We ran GAM on neutral Ga_{P} (next to 4 Ga) in InGa2P3 [Pmn21] (periodic cell with 24 atoms) (remark: doubtful: the moment doesn't fit the electron count, so bands are partly filled on this k-mesh) and found that its computed largest Eg near the Fermi energy is 0.337 eV and its computed highest occupied to lowest unoccupied eigenvalue gap is 0.000 eV.

When Ta4AlSi(100) [I422] (film thickness 9.3 Å) is calculated with r²SCAN+SOC, the E_vac − EF is 3.76 eV.

We ran DFT-LDA on Ba2SnTiO6 [Fm-3m] and found that its formation enthalpy is -3.04 eV atom⁻¹.

When Ge_{In} in InGa5S6 [P3m1] (1 out of 4) is calculated with DFT-LDA (remark: doubtful: it includes the strain energy of another functional's geometry), the energy of substitution is 1.37 eV.

When UFe8Al4 [C2/m] is calculated with GGA-PBEsol (remark: doubtful), the cell parameter a is 9.602 Å, the lattice parameter b is 8.377 Å and the unit-cell edge length c is 4.694 Å.

When RaPtBr5Cl [Cm] is calculated with DD-r²SCANH, the computed bandgap is 2.55 eV.

When WRh3 [Pm-3m] is calculated with HSE, the computed bandgap is 0.00 eV.

When SnO2 [P42/nmc] is calculated with GGA-PBEsol, the single-crystal elastic constant C11 is 271.3 GPa, the single-crystal elastic constant C12 is 251.0 GPa, the single-crystal elastic constant C13 is 75.41 GPa, the single-crystal elastic constant C33 is 205.9 GPa and the single-crystal elastic constant C44 is -19.33 GPa.

When Cs2TeCl4Br2(100) [I4/mmm] (film thickness 7.5 Å) is calculated with PBEsol+D3(BJ), the valence band maximum below the vacuum level is 6.33 eV.

When Br substituting for I (3-fold site) in EuI2 [Pbca] (1 in 16) is calculated with HSE (remark: doubtful: it includes the strain energy of another functional's geometry), the energy of substitution is -0.53 eV.

When NaLiTe(100) [P4/nmm] (film thickness 13.4 Å) is calculated with GW (G0W0@r²SCAN), the computed direct band gap is 3.870 eV.

We ran r²SCAN on Co2NiPtB4 [Cm] and found that its bulk modulus K is 296 GPa.